Within rev-vdW-DF2, the H-elimination step cyclo[C(CH2)CCCCHCH]* → cyclo[C(CH)CCCCHCH]* + H* on an Ru(10-15) slab is found to have a length of the breaking C-H bond in the transition state of 1.57 angstrom, an absolute value of the transition-state imaginary frequency, frozen slab of 803 cm⁻¹, a net atomic Bader charges summed over the adsorbate in the transition state of -1.33 e and a ZPE(TS) − ZPE(reactant state) of -0.17 eV. manganese-doped HfO2 in the polar Pca2_1 phase, Mn on 3.12% of cation sites with compensating V_O on 1.56% of O sites (mechanically free, single Hf31MnO63 SQS, monodomain, long axis as 1, polarization as 3, sign of P taken from the fluorite reference) was studied in HSE06 hybrid DFT (remark: not checked against measurements), where its elastic tensor component C11 equals 366 GPa, its elastic tensor component C22 equals 405 GPa, its elastic tensor component C33 equals 406 GPa, its elastic tensor component C23 equals 130 GPa, its elastic tensor component C13 equals 106 GPa and its elastic tensor component C12 equals 139 GPa. Within r2SCAN meta-GGA, the Hf–vacancy pair moving on the Al sublattice in wurtzite AlN (path: the lowest for long-range travel, charge -2) (remark: not checked against measurements) is found to have an activation barrier for hopping of 3.00 eV. The band of the O-H stretch of hydrogen-bonded OH bonded to two Sn (6 modes per cell) on hydroxylated rutile SnO2(110), with 4.7 terminal OH and 4.7 bridging OH per nm² (cell area 1.3 nm²) was studied in DFT (PBEsol) (remark: such values missed their lab check in r2SCAN+rVV10), where its intensity-weighted band centre (harmonic) equals 2478 cm⁻¹. a slab model of the monoclinic HfO2 (-111) surface (P21/c, free-standing, 5 cation layers) (adsorbate-free (1 × 2) surface unit cell) was studied in LDA on r²SCAN+rVV10 geometries (remark: not checked against measurements), where its specific surface energy (mean of both faces) equals 1.40 J m-2, its excess energy over the monoclinic bulk crystal (space group P21/c) equals 379.5 meV per cation and its absolute difference in E_vac between the top and bottom surfaces equals 0.00 eV. CH3CNCH3 adsorbed on the Al/Ni termination of NiAl(110) was studied in rev-vdW-DF2 (remark: this method missed its lab check), where its energy of formation from CH4(g), NH3(g) and H2(g) equals 2.65 eV. A Ga atom (bonded to 4 O; 3.41 Å from the defect) at interstitial H (charge -1; as a hydroxyl; nearest metals In at 2.6 Å, Ga at 2.6 Å, Ga at 3.1 Å, In at 3.3 Å and Ga at 3.4 Å) in InGaZnO4 (amorphous, low density, 5.53 g/cm³) was studied in r2SCAN meta-GGA (remark: such values missed their lab check; a learned potential made the glass; metals trap two of the electrons, and in HSE06 such forms are almost never as stable as charge +1), where its ⁷¹Ga NMR quadrupolar coupling parameter C_Q equals 15.9 MHz and its quadrupole asymmetry parameter η equals 0.47. An O atom (neighbours Ga at 1.83 Å (which has 4 O), Ga at 1.93 Å (4 O), Ga at 2.02 Å (5 O); 2.38 Å from the defect) at an O vacancy (charge 0; the missing O was bonded to 4 Ga; nearest metals Ga at 1.4 Å, Ga at 2.0 Å, Ga at 2.1 Å, Ga at 2.2 Å and Ga at 3.4 Å) in amorphous Ga2O3 was studied in HSE06 on r²SCAN geometries (remark: such values missed their lab check; a learned potential made the glass), where its nuclear quadrupole coupling constant C_Q of ¹⁷O equals 6.56 MHz and its quadrupole asymmetry parameter η equals 0.30.